DFT results

Compound	Space group	Functional	Calculated band gap [eV]
monoclinic Al2Se2S	C2/m	HSE06	2.8